Calculated properties

Task: estimate the HSE06 on r2SCAN geometries result for an O atom (bonded to 1 In and 3 Zn; 3.64 Å from the defect) at interstitial H (charge -1; as H on metal; nearest metals Zn at 1.7 Å, Zn at 1.7 Å, Zn at 1.8 Å, In at 2.9 Å and Zn at 3.3 Å) in amorphous In-Ga-Zn oxide (In:Ga:Zn = 5:1:6) (remark: such values missed their lab check; a learned potential made the glass; usually not the lowest form at this charge; includes a lasting rearrangement of the glass).
Answer: ¹⁷O quadrupolar coupling constant C_Q 2.50 MHz

Q: What does HSE06 give for polar orthorhombic (Pca21) Hf0.5Zr0.5O2 with Ce on 25% of the cation sites (stress-free, one quasi-random Hf12Zr12Ce8O64 cell) (remark: not checked against measurements; the polar phase is strongly distorted)?
A: The tr(ε∞)/3 is 4.81.

Q: What does r2SCAN + T-matrix and Boltzmann transport give for Li on Sn's site in rutile SnO2 (P42/mnm) (charge -3, no free-carrier scattering, averaged over directions) (remark: this method missed its lab check on dopants that give free carriers; the defect's scattering is probably a little low)?
A: The critical defect concentration for a 10% drop in κL at 300 K is 1.6e+19 cm^-3 and the critical defect concentration for a 50% drop in κL at 300 K is 2.2e+20 cm^-3.

Q: What does rev-vdW-DF2 give for the reaction CH3CO* → CH2CO* + H* on Ir(111)?
A: The dTS(C-H), breaking bond is 1.48 angstrom, the magnitude of the imaginary frequency at the transition state in the rigid-slab approximation is 671 cm⁻¹, the net charge on the adsorbate at the saddle point (Bader partitioning) is -0.35 e and the E_ZPE(TS) − E_ZPE(IS) is -0.14 eV.

Q: What does ωB97X-D3(BJ) give for the product complex for the gas-phase silylation reaction TaI5 + Si2H6 → Ta(SiH3)I4 + SiH3I (calculated as a singlet)?
A: The entropy relative to the separated reactants at 298 K and 1 bar is -150.8 J/(mol K), the d(Ta–H) of the additional bond between the reactants is 2.03 angstrom, the MBO(Ta–H) for the additional bond between reactants 1 and 2 is 0.38, the d(I–Si) of the additional bond between the reactants is 3.05 angstrom, the MBO(I–Si) for the additional bond between reactants 1 and 2 is 0.25 and the Hirshfeld group charge Q of the atoms originating from the first reactant is -0.01 e.

Task: estimate the r2SCAN result for the Σ3 [1-10] (11-1)/(-1-15) asymmetric tilt boundary in CsCl-type RhAl.
Answer: maximum interstitial hole radius (hole center to nearest nucleus) 2.07 angstrom

Q: What does LAK on r2SCAN geometries give for a Ga atom (bonded to 5 O; 3.93 Å from the defect) at interstitial H (charge +1; as a hydroxyl; nearest metals In at 2.5 Å, Ga at 2.5 Å, In at 2.6 Å, Ga at 3.0 Å and Ga at 3.0 Å) in amorphous 1:2:1 indium-gallium-zinc oxide (remark: such values missed their lab check; a learned potential made the glass; includes a lasting rearrangement of the glass)?
A: The ⁷¹Ga QCC (C_Q) is 10.0 MHz.

Task: estimate the optB88-vdW//rev-vdW-DF2 result for AlI3 adsorbed on Al/Ir-terminated IrAl(110) precovered with 7.8 Cl per nm² (1.02 nm² cell) (remark: the same calculation in rev-vdW-DF2 missed its lab check on clean surfaces; the layer rearranges into a higher form than its reference, and a lower one may exist; it may split as it lands; it binds differently on the clean surface).
Answer: E_ads − E_ads(clean surface), positive if weaker 2.33 eV

Task: estimate the transition-state theory on PBE0-D3(BJ) result for the gas-phase reaction Co(EtCp)2 + H2 → Co(EtCp)H + EtCpH (remark: not checked against measurements; the saddle lies below the separated products; the functionals disagree widely; a ground state's spin is unsure; the products need a change of spin; oxidative addition wasn't searched).
Answer: log10 of the effective first-order rate constant in s⁻¹ for 100 Pa of coreactant at 200 °C -10.7, log10 of the effective first-order rate constant in s⁻¹ for 100 Pa of coreactant at 300 °C -8.1 and log10 of the effective first-order rate constant in s⁻¹ for 100 Pa of coreactant at 400 °C -6.3

Task: estimate the r2SCAN on r2SCAN+rVV10 geometries result for a surface N atom (bonded to 5 Ta, and to Mo of the adsorbate; 0.6 Å below the adsorbate-free surface's top heavy atom) beside intact adsorbed MoF6 on uncovered, distorted (100) face of TaN in its cubic phase (adsorption density 0.65 nm⁻²) (remark: the thin slab distorts; the surface is metastable, as it has a lower form; at best metastable, as a reacted form is lower).
Answer: ground-state Bader charge of N -1.71 e and Bader charge on core-ionised N, counting the hole's positive charge -1.43 e

Task: estimate the PBEsol on r2SCAN geometries result for slip by 1/3[1-100] on (0001) in ZnO (P63mc) (in the glide set, under 3% compressive strain along the plane's normal, counting the work against that constant stress) (remark: not checked against measurements).
Answer: unstable stacking fault energy γ_usf with relaxation only normal to the slip plane 1129 mJ/m² and γ-surface energy at the full slip vector, atoms relaxed only perpendicular to the slip plane 70.1 mJ/m²

Q: What does RPBE give for Li2MgPb (No. 225)?
A: The lattice constant a is 6.926 angstrom.
Measurements on it find a = 6.781 Å (Cu2MnAl type).

Task: estimate the r2SCAN+rVV10 result for the etch step (*Ge)(*GeH)2GeH + MeOH(g) → (*Ge)(*GeH)2Ge(OCH3) + H2(g) (MeOH replacing H) on H-covered Ge(110) with one adatom bound to each topmost Ge (cell area 1.36 nm²) (remark: its k-points omit Γ, so the gap may be too wide).
Answer: slab LUMO energy vs. vacuum after reaction, with any gas-phase product removed -2.71 eV

Task: estimate the HSE06 result for the point defect N(Si) in beta-N4Si3 (charge 0, spin 1/2, about C1 symmetry, nucleus: N with 2 Si at 1.64 Å, 2.31 Å from the atom with the most spin).
Answer: ¹⁴N principal hyperfine coupling constant (smallest in magnitude) 36.9 MHz, ¹⁴N A-tensor eigenvalue of intermediate magnitude 37.4 MHz, largest-magnitude principal value of the ¹⁴N hyperfine tensor 63.9 MHz and core-polarization contribution to the ¹⁴N isotropic hyperfine coupling constant -8.12 MHz

Q: What does LAK on r2SCAN geometries give for a Ga atom (bonded to 4 O; 3.62 Å from the defect) at interstitial H (charge +1; as a hydroxyl; nearest metals Ga at 2.5 Å, Zn at 2.5 Å, In at 3.0 Å, Ga at 3.4 Å and In at 3.4 Å) in amorphous 1:4:1 indium-gallium-zinc oxide (remark: such values missed their lab check; a learned potential made the glass)?
A: The ⁷¹Ga QCC (C_Q) is -5.7 MHz.

Q: What does rev-vdW-DF2 give for the reaction Zn(Me-amd)* → Zn* + Me-amd* on Ni(111) (Me-amd: N,N'-dimethylacetamidinate)?
A: The dTS(Zn-N), breaking bond is 2.45 angstrom, the magnitude of the imaginary frequency at the transition state in the rigid-slab approximation is 68 cm⁻¹, the net charge on the adsorbate at the saddle point (Bader partitioning) is -0.32 e and the E_ZPE(TS) − E_ZPE(IS) is -0.05 eV.

Task: estimate the RPBE//rev-vdW-DF2 result for the reaction Mo((CH3)3CN)2(N(CH3)2)2(g) + 5 chd(g) → Mo(s) + 5 cyclo[CH2CH2CH2CH2CHCH](g) + 2 CH3C(CH2)CH3(g) + 4 HCN(g) (chd: 1,3-cyclohexadiene) (remark: this method missed its lab check, putting depositions too far uphill).
Answer: E_elec(products) − E_elec(reactants) 0.98 eV, ΔrG at 200 °C, pi = 1 bar for every gas -2.86 eV, ΔrG at 300 °C, pi = 1 bar for every gas -3.59 eV and ΔrG at 400 °C, pi = 1 bar for every gas -4.32 eV

Task: estimate the r2SCAN+rVV10 result for P42/nmc-phase ZrO2 with 6.25% Si cation substitution and uncompensated vacancies on 1.56% of the O sites (cell and ions relaxed to zero stress, single Zr30Si2O63 SQS cell).
Answer: effective number of nearest neighbors of Si 4.0, mean bond distance of Si to its bonded neighbours 1.675 angstrom, effective number of nearest neighbors of Zr 6.4, mean bond distance of Zr to its bonded neighbours 2.144 angstrom, effective number of nearest neighbors of O 3.0 and mean bond distance of O to its bonded neighbours 2.081 angstrom

Q: What does rev-vdW-DF2 give for adsorbed SiH3N(CH3)2 on Si-terminated NbSi2(10-12) (remark: this method missed its lab check; some starts fell apart, so it may be short-lived)?
A: The binding energy to the surface (negative if bound) is -1.71 eV and the ΔE_form (ref. CH4(g), NH3(g), SiH4(g), H2(g)) is -0.09 eV.

Task: estimate the rev-vdW-DF2 result for the reaction PhEt* + O* → cyclo[C(CHCH3)CHCHCHCHCH]* + OH* on Ru(10-11) (PhEt: ethylbenzene) (remark: this method missed its lab check).
Answer: transition-state energy relative to the separately adsorbed reactants 1.30 eV

Q: What does optB88-vdW//r2SCAN+rVV10 give for HfCl4 adsorbed on a full inhibitor layer of bis(dimethylamino)dimethylsilane (bound by SiMe2(NMe2)2 → SiC6H17N2* + ½ H2; 1.2 per nm²) on bare Pt(111) (1.67 nm² cell) (remark: not checked against measurements)?
A: The E_ads of the molecule (negative = bound) is -2.49 eV.

Q: What does PBEsol give for beryllium- and titanium-codoped wurtzite AlN, with 16.7% and 16.7% of cation sites occupied, respectively (cell and ions relaxed to zero stress, single Al32Be8Ti8N48 SQS cell)?
A: The κ⊥ (static, perpendicular to c, fixed strain) is 10.78 and the static dielectric constant along c at fixed strain is 14.97.

Task: estimate the r2SCAN result for a Ga atom (neighbours O at 1.82, 1.83, 1.84 and 1.86 Å; nearest metal Ga at 3.04 Å; 2.51 Å from the defect) at interstitial H (charge 0; as H on metal; nearest metals Zn at 1.7 Å, In at 2.4 Å, Ga at 2.5 Å, Ga at 2.6 Å and In at 3.0 Å) in a-InGaZnO4 (cooling rate 3 K/ps) (remark: a learned potential made the glass; this form is never the stable one in HSE06).
Answer: s contribution to the local spin moment in the PAW sphere -0.001 electrons, α minus β p-electron population in the atom's PAW sphere -0.003 electrons and d component of the site-projected spin magnetisation (PAW sphere) -0.001 electrons

Task: estimate the harmonic transition-state theory on optB88-vdW//rev-vdW-DF2 result for the reaction cyclo[CH2CH2CHCHCH]* → CpH* + H* on Si-terminated C54-TiSi2(111) (remark: the same calculation in rev-vdW-DF2 missed its lab check on barriers).
Answer: log10 of the forward rate constant in s⁻¹ at 200 °C 6.2, log10 of the forward rate constant in s⁻¹ at 300 °C 7.4, log10 of the forward rate constant in s⁻¹ at 400 °C 8.2 and log10 of the reverse rate constant in s⁻¹ at 300 °C, per site at unit coverages 9.2

Q: What does HSE06 ΔSCF on r2SCAN+rVV10 geometries give for a Mg atom (bonded to 6 C, and to 2 O of the surface) of intact adsorbed MgCp2 on amorphous HfO2 with 6.7 OH groups/nm² (adsorption density 0.84 nm⁻²) (remark: not checked against measurements; one small patch, and a learned potential made the glass; partly dissociated, with a bond stretched by over 18%)?
A: The core-level Mg 2p3/2 binding-energy shift (relative to Mg bonded to 10 C in gaseous MgCp2) is -1.96 eV.

Task: estimate the LDA result for Ta-substituted TiO2 (rutile phase, 4 Ta replacing Ti, 1 Ti vacancy, 12 f.u. cell) (lowest arrangement found, stress-free, space group Pmmm, the ideal rutile cell's axes a ≤ b) (remark: the same calculation in r2SCAN+rVV10 missed its lab check; the rutile cell can't hold a distortion that may lower it; functionals disagree on whether it's polar; undoped rutile TiO2 comes out much too soft).
Answer: soft-mode frequency (E ∥ a) 30 cm⁻¹, soft-mode frequency along the b axis 30 cm⁻¹, soft-mode frequency ωs in the c direction 57 cm⁻¹, fraction of the a-axis ionic permittivity due to the soft mode 0.57, ratio of the soft-mode dielectric strength to the ionic permittivity along b 0.57 and fractional soft-mode contribution to ε_ion along c 0.80

Task: estimate the CCSD(T)//PBE0-D3(BJ) result for the gas-phase reaction V(OMe)4 + NH3 → V(NH2)(OMe)3 + MeOH (remark: not checked against measurements; the barrier from the reactants' complex may be much higher).
Answer: ΔH^‡ at 298 K for one step, referenced to isolated reactants 48.5 kJ mol⁻¹

Q: What does r2SCAN+rVV10 with HSE06 band edges give for the point defect Sb(In) in AlAs4In3 (No. 215) (ordered alloy)?
A: The ZPL position for hole capture by a center of charge +1 is 0.61 eV, the E_rel (h⁺ capture at q = +1) is 0.16 eV, the mean energy of the phonons coupled to hole capture by a centre of charge +1 is 26 meV, the lower bound on the HR factor for hole capture at charge +1 is 6.1, the classical energy barrier for hole capture by multiphonon emission at charge +1 is 0.32 eV and the emission bandwidth at 300 K for hole capture by a center of charge +1 is 0.22 eV.

Task: estimate the r2SCAN result for S at the Σ9 (114)[1-10] symmetric tilt grain boundary in fcc Cu (one solute atom per 1.08 nm²) (remark: not checked against measurements).
Answer: solute segregation energy at the fracture surface, lowest-energy site of both surfaces, relative to a substitutional site in bulk Cu (negative means attraction to the surface) -2.55 eV

Q: What does PBEsol ΔSCF on r2SCAN+rVV10 geometries give for an S atom (bonded to 3 Co of the surface) of reacted H2S (split into S (on Co) and 2 × H (on Co)) on pristine Co(0001) (adsorption density 1.19 nm⁻²) (remark: not checked against measurements; other products may be lower)?
A: The ΔEB(S 2p3/2) relative to S bound to 2 H in H2S(g), with the adsorbate-free work function φ added to the Fermi-referenced EB is -3.98 eV.

Task: estimate the LDA result for the Ruddlesden–Popper (RP) compound Sr2TiO4 ((001) film clamped to the lattice of LaNiO3, space group I4/mmm, the ideal Ruddlesden-Popper cell's axes a ≤ b, single domain at 0 K and fixed strain) (remark: the same calculation in r2SCAN+rVV10 missed its lab check).
Answer: mean zero-frequency dielectric permittivity ε(0) 35.5, static k value in the film thickness direction 21.6, a-axis static dielectric constant 42.4, static permittivity in the b direction 42.4 and static permittivity εc 21.6

Q: What does transition-state theory on HSE06-D3(BJ)//r2SCAN+rVV10 give for the reaction Mo(MeCp)(CO)2(NO) → Mo(MeCp)(CO)(NO)* + CO (Mo(MeCp)(CO)2(NO) = dicarbonyl(methylcyclopentadienyl)(nitrosyl)molybdenum) on amorphous Al2O3 with 7.2 OH/nm² (surface cell area 1.11 nm², p = 10 Pa) (remark: r2SCAN+rVV10 missed its lab check on sticking probabilities; one patch of a glass that a learned potential made; the slab has a lower form)?
A: The log10 of the site-normalized net reaction rate in s⁻¹ at 150 °C, with competing channels neglected is -5.0, the log10 of the site-normalized net reaction rate in s⁻¹ at 250 °C, with competing channels neglected is -4.5, the log10 of the site-normalized net reaction rate in s⁻¹ at 350 °C, with competing channels neglected is -4.2 and the log10 of the site-normalized net reaction rate in s⁻¹ at 450 °C, with competing channels neglected is -3.9.